First-principles data

HfZr₃N₂ (P3̄m1, No. 164), neutral V_Hf, 36-atom cell
functional: DFT-r2SCAN
mean density of states in a window of roughly ±0.4 eV centred on E_F: 0.662 states/eV per atom

VPtGa (I4mm, No. 107), (1 0 0) face, 9.7 Å film
functional: DFT-r2SCAN
average distance from each atom to its closest neighbor: 2.516 angstrom
distance between the top and bottom atomic planes of the slab: 8.392 angstrom
shortest interatomic distance: 2.224 angstrom